Computed values

| Formula | Symmetry | Functional | Remark | Result |
|---|---|---|---|---|
| orthorhombic C1 O6 Sn2 | C222 | PBEsol+D3 | doubtful | hole mass (harmonic mean over directions) 4.746 m_e |
| rhombohedral As1 Cl1 Hg2 | R3m | LDA+SOC | - | density of states within about 0.2 eV of the Fermi level 0.176 states/eV per atom; mean Fermi velocity 2.597 10⁵ m/s |